short-circuited TaC(111)/wz-GaN(0001)/TaC(111) heterostructure with each electrode terminated by its Ta plane, 8 cation planes thick, rock-salt TaC strained to fit the film, single domain by PBEsol with a finer k-mesh on r²SCAN+rVV10 geometries (remark: the same calculation in r2SCAN+rVV10 missed its lab check; an interface reacted; a band edge is near the Fermi level in r2SCAN+rVV10, so carriers may spill into the film; includes any change in the interface's bonding) => n-type Schottky barrier for P away from the electrode relative to P toward it 0.42 eV
tetragonal PbTiO₃(001) thin film (space group P4mm) with vanadium (001) top and bottom electrodes shorted together, 16 cation planes thick, ending in TiO2 below and PbO above, bcc V strained to fit the film, abrupt single-domain model, at the bottom electrode by LDA on r²SCAN+rVV10 geometries (remark: the same calculation in r2SCAN+rVV10 missed its lab check; the electrode is strained by up to 7.9%; carriers spilled into the film in r2SCAN+rVV10, so barriers and fields reflect a pinned band edge, not the interface; sensitive to the k-mesh; includes any change in the interface's bonding) => n-type Schottky barrier for P away from the electrode relative to P toward it 0.26 eV